CHGNet 0.3.0 (machine-learned potential) predicts that hafnium vanadium oxide (HfVO4) in Cmmm ((001) biaxial strain, ε_∥ = +3%, ε_⊥ = 0) has an elastic strain energy of 27.04 meV atom⁻¹ and a mean biaxial stress (tension positive) of 11.88 GPa.